Computed values

According to PBE0-D3(BJ) on r²SCAN+rVV10 geometries, the reaction La-O + CH3OH → La-OCH3 + H-O of one molecule with one La-O bond in LaAlO₃ (amorphous) (at one typical 2.68 Å bond of the attacked LaO6 unit, leaving-group O attached to 1 Al and 3 La, its other bonds at 92°, 100° and 141° to this one) (remark: a learned potential made the glass) has a computed electronic gap of the cell at k = 0 before the gas molecule enters of 5.87 eV and a computed reactant-state energy gap of the cell at the Gamma point (molecule alongside) of 5.71 eV.

At the PBE0-D3(BJ) on r²SCAN+rVV10 geometries level, the reaction Si-O + H2 → Si-H + H-O of one molecule with one Si-O bond in amorphous Zn2SiO4 (at one 1.6 Å bond picked for a low transition state, with the attacked Si bonded to 4 O, and the leaving O to 1 Si and 1 Zn at an angle of 109° to the bond) (remark: a learned potential made the glass) shows a computed electronic gap of the cell at k = 0 before the gas molecule enters of 4.84 eV and a computed reactant-state energy gap of the cell at the Gamma point (molecule alongside) of 4.94 eV.

According to PBE0-D3(BJ) on r²SCAN+rVV10 geometries, the reaction La-O + HBr → La-Br + H-O of one molecule with one La-O bond in La₂O₃ (amorphous) (single reaction site chosen for low E_product, 2.36 Å bond, first shell of attacked La: 6 O, of leaving O: 3 La, θ at O = 105° and 114° relative to the bond) (remark: a learned potential made the glass) has a computed electronic gap of the cell at k = 0 before the gas molecule enters of 5.41 eV.

At the PBE0-D3(BJ) on r²SCAN+rVV10 geometries level, the reaction Ge-Se + NH3 → Ge-NH2 + H-Se of one molecule with one Ge-Se bond in GeSe (amorphous) (single representative bond, d(Ge–Se) = 2.4 Å, ∠Ge–Se–Ge = 94°, attacked Ge bonded to 2 Se + 2 Ge, leaving Se to 2 Ge) (remark: a learned potential made the glass) shows a computed electronic gap of the cell at k = 0 before the gas molecule enters of 1.92 eV, a computed reactant-state energy gap of the cell at the Gamma point (molecule alongside) of 1.83 eV and a computed Eg(Γ) of the product cell of 1.81 eV.

At the PBE0-D3(BJ) on r²SCAN+rVV10 geometries level, the reaction Ta-O + HBr → Ta-Br + H-O of one molecule with one Ta-O bond in Ta₂O₅ (amorphous) (breaking one 1.9 Å bond picked so that both TS and product lie low in energy, where the target Ta has 5 bonds to O and the outgoing O has 2 to Ta meeting at 147°) (remark: a learned potential made the glass) shows a computed electronic gap of the cell at k = 0 before the gas molecule enters of 5.48 eV and a computed reactant-state energy gap of the cell at the Gamma point (molecule alongside) of 5.37 eV.

According to PBE0-D3(BJ) on r²SCAN+rVV10 geometries, the reaction P=O + HCl → P(Cl)-OH of one molecule with one P=O bond in borophosphosilicate glass (BPSG) with 3 B and 2 P atoms per 14 Si atoms (Si₂₈B₆P₄O₇₅ cell) (at one 1.46 Å bond picked as typical, with the attacked P bonded to 4 O, and the double bond's O to 1 P) (remark: the glass is a bond-switching model) has a computed electronic gap of the cell at k = 0 before the gas molecule enters of 7.78 eV.

At the PBE0-D3(BJ) on r²SCAN+rVV10 geometries level, the reaction Nb-O + H2S → Nb-SH + H-O of one molecule with one Nb-O bond in Nb₂O₅ (amorphous) (for one representative 2.01 Å Nb–O bond, attacked Nb coordinated by 5 O, leaving O by 2 Nb, Nb–O–Nb angle 141°) (remark: a learned potential made the glass; the attacked bond doesn't fully break) shows a computed E_LUMO − E_HOMO at Γ for the TS cell of 4.19 eV and a computed Eg(Γ) of the product cell of 3.51 eV.

According to PBE0-D3(BJ) on r²SCAN+rVV10 geometries, the reaction Si-Si + H2 → Si-H + H-Si of one molecule with one Si-Si bond in Si-rich a-SiN:H with 13 at.% H (Si₅₂N₅₆H₁₆ model) (single site chosen for a low-energy TS: bond length 2.6 Å, Si under attack bound to 2 N and 2 Si, departing Si bound to 1 N and 3 Si with angles of 109°, 112° and 126° to that bond) (remark: the glass is a bond-switching model) has a computed electronic gap of the cell at k = 0 before the gas molecule enters of 4.08 eV, a computed reactant-state energy gap of the cell at the Gamma point (molecule alongside) of 4.07 eV, a computed E_LUMO − E_HOMO at Γ for the TS cell of 3.67 eV and a computed Eg(Γ) of the product cell of 4.23 eV.

At the r²SCAN+rVV10 level, the reaction Si-O + NH3 → Si-NH2 + H-O of one molecule with one Si-O bond in a-SiO_x with x = 1.5 (simulation cell: Si₄₄O₆₆) (single representative bond, d(Si–O) = 1.62 Å, ∠Si–O–Si = 150°, attacked Si bonded to 3 O + 1 Si, leaving O to 2 Si) (remark: the glass is a bond-switching model) shows a computed electronic gap of the cell at k = 0 before the gas molecule enters of 3.04 eV, a computed reactant-state energy gap of the cell at the Gamma point (molecule alongside) of 3.06 eV, a computed E_LUMO − E_HOMO at Γ for the TS cell of 3.07 eV and a computed Eg(Γ) of the product cell of 3.09 eV.

According to PBE0-D3(BJ) on r²SCAN+rVV10 geometries, the reaction Sc-O + HF → Sc-F + H-O of one molecule with one Sc-O bond in Sc₂O₃ (amorphous) (one reaction site selected for a low transition state, bond length 2.18 Å, 7 O on the attacked Sc, 4 Sc on the leaving O, angles to that bond at O of 98°, 104° and 143°) (remark: a learned potential made the glass) has a computed electronic gap of the cell at k = 0 before the gas molecule enters of 5.94 eV.

At the PBE0-D3(BJ) on r²SCAN+rVV10 geometries level, the reaction Sr-O + H2 → Sr-H + H-O of one molecule with one Sr-O bond in SrTiO₃ (amorphous) (at one typical 2.36 Å bond of the attacked SrO8 unit, leaving-group O attached to 1 Ti and 3 Sr, its other bonds at 102°, 110° and 118° to this one) (remark: a learned potential made the glass) shows a computed electronic gap of the cell at k = 0 before the gas molecule enters of 5.50 eV and a computed reactant-state energy gap of the cell at the Gamma point (molecule alongside) of 5.49 eV.

At the r²SCAN+rVV10 level, the reaction B-C + HBr → B-Br + H-C of one molecule with one B-C bond in amorphous SiBCN with 8% H (modelled as Si28B24N54C8H10) (at one 1.63 Å bond picked for a low transition state, with the attacked B bonded to 2 N and 1 C, and the leaving C to 3 B and 1 Si at angles of 99°, 117° and 120° to the bond) (remark: the glass is a bond-switching model; this glass's gap and easiest reactions may be those of defects; the molecule splits at another bond first) shows a computed Eg(Γ) of the product cell of 2.87 eV.

At the PBE0-D3(BJ) on r²SCAN+rVV10 geometries level, the reaction Si-O + H2 → Si-H + H-O of one molecule with one Si-O bond in amorphous MgSiO3 (at one 1.73 Å bond picked as typical, with the attacked Si bonded to 4 O, and the leaving O to 2 Si and 1 Mg at angles of 94° and 158° to the bond) (remark: a learned potential made the glass) shows a computed electronic gap of the cell at k = 0 before the gas molecule enters of 6.20 eV, a computed reactant-state energy gap of the cell at the Gamma point (molecule alongside) of 6.28 eV and a computed Eg(Γ) of the product cell of 6.34 eV.